DFT results

| Compound | System | Functional | Remark | Result |
|---|---|---|---|---|
| CH on I-precovered Ru(0001) (5.9 I/nm²) | 1.02 nm² cell | r²SCAN+rVV10//rev-vdW-DF2 | the same calculation in rev-vdW-DF2 missed its lab check on clean surfaces | formation energy referenced to gas-phase CH4 and H2 0.98 eV; adsorption energy relative to that on the clean surface (positive = destabilized) 0.54 eV |
| Ti(cyclo[CCHCHCHCH])(CH3)2Cp adsorbed on Si-terminated C49-TiSi2(021) (axes a < c < b) | - | rev-vdW-DF2 | this method missed its lab check | reaction energy of formation from solid titanium, gaseous CH4 and gaseous H2 10.49 eV |